r²SCAN predicts that the Cu(111)/bcc Ta(110) CSL heterointerface containing Be (most stable site, one solute atom per 0.78 nm², matched at 14:10 surface cells, rotated by 10.2°, Ta strained by 3.1% and -2.7%) (remark: an idealized interface, with no sites tried inside the Ta) has a distance between the beryllium solute and its closest copper neighbor of 2.26 Å, a distance between the beryllium solute and its closest tantalum neighbor of 2.55 Å and a Voronoi volume of the Be solute of 10.7 Å3.